DFT results

According to GGA-PBEsol, the band of the C-C stretch of CH bonded to two C and Ru (the lower in wavenumber of 2 such; one mode per cell) at the reacting site before the step O-Ru(C5H5)(CO)2* + H2O → O-Ru(OH)(CO)2* + CpH (earlier: RuCpEt(CO)2 binds at O-H and loses Et as C2H6) on (101) surface of α-cristobalite SiO2 with 4.9 Q³ silanols/nm² (1.6 nm² per periodic cell) (remark: not checked against measurements) has an IR intensity per cell with the field normal to the surface of 2.3 km/mol.
According to r²SCAN+rVV10, the band of the Si-H stretch of SiH bonded to three Si (3 modes per cell) beside the reacting site before the step SiHCl3(g) → SiCl3* + H* (at two bonded surface atoms (bare Si and bare Si)) on otherwise H-covered Si(110) (1.3 nm² cell) (remark: not checked against measurements) has an IR intensity per cell with the field normal to the surface of 31 km/mol.
At the GGA-PBEsol level, the band of the Hf-Cl stretch of Cl bonded to Hf (one mode per cell) at the reacting site after the step O-H* + O-HfCl3* → (O)2HfCl2* + HCl (earlier: HfCl4 binds at O-H and loses Cl as HCl) on amorphous InGaZnO4 surface model (OH coverage = 6.9 nm⁻²) (1.2 nm² per periodic cell) (remark: not checked against measurements; one small patch, and a learned potential made the glass; the product may have lower forms; less sure, as it couples to atoms that were held) shows an IR intensity per cell with the field normal to the surface of 1.4 km/mol.
At the GGA-PBEsol level, the band of the N-H stretch of hydrogen-bonded NH bonded to two Si (2 modes per cell) on amorphous Si3N4 with 4.3 F and 4.3 NH per nm² (1.2 nm² per periodic cell) (remark: not checked against measurements; one small patch, and a learned potential made the glass) shows an IR intensity per cell with the field normal to the surface of 29 km/mol.
According to r²SCAN+rVV10, the band of the Hf-O stretch of OH bonded to two Hf (mixed with the bend of OH bonded to two Hf; the higher in wavenumber of 2 such; one mode per cell) at the reacting site before the step O-HfCl3* + H2O → O-HfCl2(OH)* + HCl (earlier: HfCl4 binds at O-H and loses Cl as HCl) on hydroxylated monoclinic HfO2(-111), with 2.3 terminal OH and 2.3 bridging OH per nm² (1.3 nm² cell) (remark: not checked against measurements; less sure, as it couples to atoms that were held) has an IR intensity per cell with the field normal to the surface of 0.2 km/mol.